DFT results

CsKCl2 [R-3m], -0.5% biaxial strain in the (0001) plane / GW (G0W0 from PBE) / calculated band gap: 7.69 eV